Calculated properties

At the HSE06 at r2SCAN's lattice level, N_C in 4H-SiC (P6₃mc, #186) (4H phase, +1 charge state, C_3v configuration) shows a mean N–Si distance (defect N to 4 Si neighbours) of 1.908 angstrom.